Q: What does HSE give for LiSn₂I₅ [C2] (-1% axial strain in the [100] direction)?
A: The calculated band gap is 1.69 eV.

Q: What does DFT-LDA give for ordered Mg₀.₂Hg₀.₄Zn₀.₄Te [R3m]?
A: The volume is 31.0 Å³/atom.